DFT results

ordered Cd0.875Hg0.125Se0.875Te0.125 (P3m1, No. 156) by MN12-SX => calculated lowest direct band-gap energy E_dir 0.626 eV
Cl2 Cr1 F4 La1 (I4/mmm, No. 139), (001) plane strained biaxially by -1% by PBEsol+DMFT => calculated energy band gap 3.1 eV
Ga4NP2Sb (Pm) by r²SCAN => heat of formation -0.2 eV/atom
AlB2-type VB2, (0001) plane strained biaxially by -2.4% by LDA => density of electronic states g(E) within roughly 0.2 eV on either side of the Fermi level 0.398 states/eV per atom, Fermi-surface average of vF 5.071 10⁵ m/s, strain energy 22.35 meV atom⁻¹, mean in-plane stress (negative in compression) -20.58 GPa